Calculated properties

* Ca1 Cu1 Sb1 (P63/mmc), (10-12) surface: PBE surface energy 0.67 J/m2